Crystal & Symmetry & Functional & Vibrational contribution to the free energy at 50 K [meV atom⁻¹] & Vibrational contribution to the free energy at 100 K [meV atom⁻¹] & Vibrational contribution to the free energy at 200 K [meV atom⁻¹] & Vibrational contribution to the free energy at 298 K [meV atom⁻¹] & Vibrational contribution to the free energy at 600 K [meV atom⁻¹] & Vibrational contribution to the free energy at 1000 K [meV atom⁻¹] \\
\hline
Sr5Ga2F16 & Ccce & r²SCAN & 45 & 43 & 29 & 5 & -107 & -314 \\